{"formula": "Sn3Si2Ge11", "sg": "Pm, monoclinic", "xc": "GGA-PBEsol", "formation energy referenced to the Pm phases of Sn5Ge11 and Si5Ge11 [meV atom⁻¹]": 12.06}